crystal & symmetry & system & theory & remark & E$_b$,p (classical, CC diagram, q = 0 before capture) [eV] & Marcus barrier height for hole trapping at the defect with charge 0 [eV] \\
\hline
zinc-blende Si$_{0.5}$Ge$_{0.5}$ & #216 & complex formed by an interstitial F atom and a Ge vacancy (F$_\text{i}$–V$_\text{Ge}$), alloy with ordered site occupancy, spin-only moment 0 μ_B at charge state +1, 1 μ_B at charge state 0 & DD-r²SCAN & the same atoms are lower as another defect; one charge is never the lowest (negative U); such barriers missed their lab check, and real ones can be far lower & 0.00 & 0.00 \\